{"formula": "bixbyite In2O3", "sg": "Ia-3", "case": "Mg on In's site next to Si on In's site, charge 0, C1 symmetry", "xc": "HSE06 at r²SCAN's lattice", "remark": "the structure may be metastable in r2SCAN; further local modes may be missing", "average Si–O bond length over 4 bonds to the defect Si [Å]": 1.685, "average Mg–O bond length over 3 bonds to the defect Mg [Å]": 2.103}
{"formula": "A-lanthana", "case": "La-site Si next to La-site Sr, charge state 0, C1 symmetry, close to Cs", "xc": "HSE06 at r²SCAN's lattice", "average Si–O bond length over 4 bonds to the defect Si [Å]": 1.653}
{"formula": "bixbyite yttria", "case": "O-site F next to Y-site Si, charge state +2, C1 symmetry", "xc": "PBEsol at r²SCAN's lattice", "average Si–O bond length over 4 bonds to the defect Si [Å]": 1.699, "average F–Y bond length over 3 bonds to the defect F [Å]": 2.276}